compound  symmetry  method  isochoric specific heat at 298 K [J/(g K)]
ThTe2I2  C2/m  r2SCAN+rVV10  0.165
CaZn2F6  P-31m  r²SCAN  0.685
InAl2P3  Cc  r²SCAN  0.485
La2SiO4(CO3)  P-1  r²SCAN  0.433
MnN4H8Cl2  C2/m  r2SCAN+rVV10  0.914
SrCaSb  I4/mmm  r2SCAN+rVV10  0.291
gallium sesquitelluride  Cc  r2SCAN+rVV10  0.230
Li4SrCaSi2O8  Pbcm  r²SCAN  0.808
ZnGeF4  P-1  r2SCAN+rVV10  0.608
Ba3La2(CO3)5F2  C2/m  r²SCAN  0.441
strontium nitride hydride  R-3m  r²SCAN  0.425
CaMn2PN  Cmcm  r²SCAN  0.546
NaAcPo2  R-3m  r2SCAN+rVV10  0.147
anti-K2NiF4-type K4OBr2  -  r2SCAN+rVV10  0.504
BaZnCl4  Pbcn  r2SCAN+rVV10  0.412
Rb2AgCl3  Pnma  r2SCAN+rVV10  0.378
NaAgZr2F11  P-1  r²SCAN  0.611
alpha-NaCuPO4  -  r²SCAN  0.676
6H-ZnSe  P63mc  r²SCAN  0.328
gadolinium orthovanadate  P4/nbm  r²SCAN  0.411
Ba3NiO4  R-3  r2SCAN+U  0.333
FeTiF6  P-1  r2SCAN+U  0.759
Sr3CaS4  P4/mmm  r2SCAN+rVV10  0.435
RbBa2BiO5  Immm  r²SCAN  0.303
TlPd3O4  Fm-3m  r²SCAN  0.263
Ca5MnP4  Cm  r²SCAN  0.608
KSbClF3  Pbca  r²SCAN  0.530
CaMgCoF6  P-31c  r2SCAN+U  0.799
Ge2P2S6  Pc  r2SCAN+rVV10  0.537
Ni5O6  C2/m  r2SCAN+U  0.545
titanium(IV) fluoride  C2/c  r2SCAN+rVV10  0.795
MgPSeS2  C2/m  r2SCAN+rVV10  0.541